Computed values

orthorhombic FeMnB₂ [Amm2, No. 38] by LDA → computed band gap 0.00 eV
rhombohedral Al₄Rh₃ [R-3m, No. 166], (0001) surface, t_film = 6.7 Å by HSE12+SOC → computed band gap 0.00 eV
CoIn8 [P-62m], (10-10) surface, 6.7 Å film by HISS → computed band gap 0.00 eV
Ni₂Si, (100)-cut slab, ca. 8 Å thick, outermost nickel exchanged for platinum by HISS → computed band gap 0.00 eV
tetragonal ZrScGe [P4/nmm, No. 129] by HISS → computed band gap 0.00 eV
CdZrF6 [Fm-3m], (001) surface, 12.7 Å film by HSE → computed band gap 7.53 eV
W [Pm-3n], (110) surface, 8.0 Å film by HSE → computed band gap 0.00 eV; vs measured: bulk W (β, Pm-3n): band gap = 0 eV (a metal, no gap)
hexagonal Co₃Rh [P6₃/mmc, No. 194], (0001) surface, t_film = 8.1 Å by HSE03 → computed band gap 0.00 eV
monoclinic ordered W₀.₄Mo₀.₆S₁.₂Se₀.₈ [Cm, No. 8], freestanding sheet, 1-layer by rVV10 → computed band gap 1.52 eV
Ti3FeN [Cmcm], (110) surface, 11.4 Å film by r2SCAN+rVV10 → computed band gap 0.00 eV
monoclinic HgTi₂Br₄ [C2/m, No. 12], (010) surface, t_film = 5.2 Å by HSE → computed band gap 1.36 eV
Y4Sb3Bi [Pm-3m] by rVV10 → computed band gap 0.00 eV
orthorhombic Al₂In₃N₂P₃ [Imm2, No. 44], (100) surface, t_film = 7.5 Å by r2SCAN+D3(BJ) → computed band gap 0.87 eV
monoclinic ordered LiBiSe₀.₂₅S₀.₇₅ [Cm, No. 8] by HSE → computed band gap 0.00 eV
chalcopyrite CuBSe₂, (110) surface, t_film = 9.3 Å by HSE → computed band gap 2.19 eV
orthorhombic ordered Sn₀.₅Ge₀.₅Te [Pmc2₁, No. 26], freestanding sheet, 3-layer by r²SCAN → computed band gap 0.37 eV
tetragonal Au₂SiTe₄ [I-42m, No. 121], (101) surface, t_film = 10.4 Å by HSE → computed band gap 0.00 eV
tetragonal InZrSc₂ [I4/mmm, No. 139], (100) surface, t_film = 6.6 Å by vdW-DF-cx → computed band gap 0.00 eV
TiCrCo10 [P1] by r²SCAN (remark: doubtful) → computed band gap 0.00 eV
rhombohedral Ni₄MgP₂ [R-3m, No. 166] by SOGGA → computed band gap 0.00 eV
tetragonal CdAg₂GeS₄ [I-4, No. 82] by r²SCAN → computed band gap 1.24 eV; vs measured: CdAg2GeS4 (orthorhombic, Pna2_1, Pna21): band gap = 2.32 eV
SnZnYb, (11-20)-cut slab, ca. 9 Å thick, outermost tin exchanged for lead by HSE → computed band gap 0.00 eV
orthorhombic WAs₂ [Cmc2₁, No. 36], (010) surface, t_film = 17.6 Å by MS-B86bl → computed band gap 0.00 eV
tetragonal ordered ZnSe₀.₅Te₀.₅ [I-42d, No. 122] by PBEsol0 → computed band gap 2.82 eV; vs measured: ZnSe0.5Te0.5 (alloy, F-43m): band gap = 2.12 eV
rhombohedral ZnAu₄ [R-3m, No. 166] by HSE12s → computed band gap 0.00 eV
ZrIr6Al5 [Cmmm], (010) surface, 6.3 Å film by GGA-PBEsol → computed band gap 0.00 eV
hexagonal IrV₃Zr₂ [P6₃/mmc, No. 194], (10-10) surface, t_film = 4.4 Å by HSE → computed band gap 0.00 eV
tetragonal Si₄CGe₃ [I-42m, No. 121], (100) surface, t_film = 5.2 Å by HSE12s+SOC → computed band gap 0.00 eV
tetragonal Al₂Co₃Mo [P4/mmm, No. 123], (110) surface, t_film = 3.9 Å by r²SCAN → computed band gap 0.00 eV
hexagonal InHf₄C₂Sb [P-6m2, No. 187], (11-20) surface, t_film = 8.3 Å by HSEsol → computed band gap 0.00 eV
monoclinic ordered HgSe₀.₂Te₀.₈ [Cm, No. 8], (010) surface, t_film = 4.6 Å by GGA-PBEsol → computed band gap 1.25 eV
monoclinic ScSe₂ [C2/m, No. 12], (001) surface, t_film = 10.4 Å by HISS → computed band gap 2.22 eV